Nb on Zr(0001) in pseudomorphic registry; DFT-PBEsol (remark: the same calculation in r2SCAN+rVV10 missed its lab check on wetting; the program warned about an electronic state); binding energy per atom of the first monolayer against free atoms (positive if bound) 6.89 eV
hexagonal Ru (P6₃/mmc, #194), interstitial oxygen atom, under 1 bar each of H2O and H2, if no compound forms; RPBE on rescaled r²SCAN geometries (remark: the same calculation in r2SCAN missed its lab check on heats of solution); log10 of the solubility in O atoms per host atom (100 °C) -53.3; log10 of the solubility in O atoms per host atom (400 °C) -30.5; log10 of the solubility in O atoms per host atom (800 °C) -19.8
unsupported (111) thin film of fluorite-structured CeO₂ (Fm-3m) with 2 cation layers, bare; one-shot HSE06 on r²SCAN+rVV10 orbitals and geometries (remark: not checked against measurements; one-shot gaps come out too wide in this compound; the k-mesh can miss a band edge); electron affinity (mean of both faces) 2.66 eV; theoretical band gap (counting any surface states) 4.4 eV
gaseous SiH2⁻, doublet, anion of: silylene; ωB97X-D3(BJ); zero-point energy 0.297 eV
reaction CuH(g) → Cu(g) + H(g); r²SCAN-D4//ωB97X-D3(BJ) (remark: not checked against measurements); bond dissociation energy at 0 K 2.80 eV
an O vacancy with added 2 F near the interface of amorphous HfO2 on amorphous SiO2, 0.3 Å into the amorphous HfO2 from interface 1; DFT-HSE06 (remark: one site in one model; not checked against measurements); binding energy (positive if bound) relative to 2 free F atoms (charge 0 before and after) 10.64 eV; binding energy (positive if bound) relative to 2 free F atoms (Fermi level at the CBM of amorphous HfO2) 10.64 eV
octafluorocyclobutane adsorbed on bare CoSi2(111), ending in a Si-Co-Si trilayer, coverage 0.91 per nm², intact; rev-vdW-DF2 (remark: not checked against measurements); adsorption energy (negative if bound) -0.27 eV
amorphous Al₂O₃ with 7.2 OH/nm², (diethylamino)trimethylsilane adsorbed, 1.11 nm² cell, gas at 10 Pa; transition-state theory on HSE06-D3(BJ)//r²SCAN+rVV10 (remark: not checked against measurements; one patch of a glass that a learned potential made; the slab has a lower form); log10 of the equilibrium fractional coverage by the intact molecule, ignoring reactions (250 °C) -4.1
(N₂)_i in a-InGaO (In:Ga = 1:1), mean over sites beside voids, Fermi level at the conduction band minimum, against N2 gas; DFT-HSE06 (remark: a learned potential made the glass; not checked against measurements; without dispersion); formation energy (charge 0) 1.50 eV
3-hexyne adsorbed on Si(100)-(2×1), with one Cl on each dimer atom, coverage 0.85 per nm², intact; r²SCAN+rVV10 (remark: at best metastable, as a reacted form is lower in r2SCAN+rVV10); net Bader charge on the adsorbate 0.02 e; vacuum level shift on adsorption -0.07 eV
single silicon adatom on bare TiN(111) ending in Ti; rev-vdW-DF2 (remark: the program warned about an electronic state); distance to the nearest Ti atom (at the easiest hop's saddle) 2.45 Å; height above the clean surface's outermost atom (at the easiest hop's saddle) 1.90 Å; Bader charge (at the easiest hop's saddle) -0.94 e; magnitude of its Hirshfeld spin moment (at the easiest hop's saddle) 0.01 μB
low-density amorphous structure of InGaZnO₄ at 5.53 grams per cubic centimetre, O atom (bonded to 2 In, 1 Ga and 1 Zn; 3.92 Å from the defect) at an O vacancy (charge 0; the missing O was bonded to 2 In and 1 Ga; nearest metals Ga at 1.8 Å, In at 1.8 Å, In at 2.7 Å, Ga at 2.9 Å and Zn at 3.3 Å); HSE06 on r²SCAN geometries (remark: such values missed their lab check; a learned potential made the glass); quadrupole coupling C_Q of ¹⁷O 2.42 MHz
pristine (0001) facet of β-phase Si₃N₄, O atom (in CH3O; bonded to C, and to Si of the surface) of reacted MeOH (split into CH3O (on Si) and H (on N)), coverage 0.67 per nm²; PBEsol ΔSCF on r²SCAN+rVV10 geometries (remark: its lab check passed, but had no case like this; the surface is metastable, as it has a lower form; other products may be lower); core-level O 1s binding energy (from the vacuum level of the adsorbate-free surface, calibrated to one measured line) 537.44 eV
MgSiO₃ glass, reaction Si-O + NH3 → Si-NH2 + H-O of one molecule with one Si-O bond, at one 1.62 Å bond picked as typical, with the attacked Si bonded to 4 O, and the leaving O to 1 Si and 3 Mg at angles of 80°, 128° and 139° to the bond; transition-state theory on r²SCAN+rVV10 (remark: not checked against measurements; a learned potential made the glass; other bonds change too; the search is unsure in glasses with a metal; the highest of 3 saddles; includes the molecule's move from another atom, where it may react more easily; no tunnelling or back reaction); log10 of the rate constant in s⁻¹ (once the molecule is beside the bond, 400 °C) 1.2; log10 of the rate constant in s⁻¹ (once the molecule is beside the bond, 900 °C) 6.2
non-polar orthorhombic (Pbcn) HfO2 with Al on 6.25% of the cation sites, Sc on 6.25% of the cation sites and compensating vacancies on 3.12% of the O sites, stress-free, one quasi-random Hf28Al2Sc2O62 cell; r²SCAN+rVV10 (remark: not checked against measurements); theoretical band gap (counting any defect levels) 4.5 eV
the aqueous conversion of [Mn(HO2)3(H2O)3]⁻ (distorted octahedral, sextet, ligand bound by 2 O and 1 OH, protonated at O ×2 and coordinated O) to [Mn(HO2)2(H2O2)(OH)(H2O)]⁻ (trigonal bipyramidal, sextet, ligand bound by 2 O and 1 OH, protonated at O ×3 and coordinated O), balanced by liquid water; ligand, in any protonation state: peroxide; PBE0-D3(BJ)/SMD//B3LYP-D4 with no outer waters (remark: not checked against measurements); standard Gibbs energy change at 25 °C -14.3 kJ/mol